We ran r2SCAN on HfTi2AuN (P4/mmm) and found that its volume is 15.0 Å³ per atom.

When Sr2PtCu3As4 (P-4m2) is calculated with r2SCAN, the volume is 19.0 Å³ per atom.

When C32H22As2N4O2 (P-1) is calculated with r²SCAN+rVV10, the volume is 10.1 Å³ per atom.

When RhPd12Pt3 (P4/mmm) is calculated with r2SCAN, the volume is 14.9 Å³ per atom.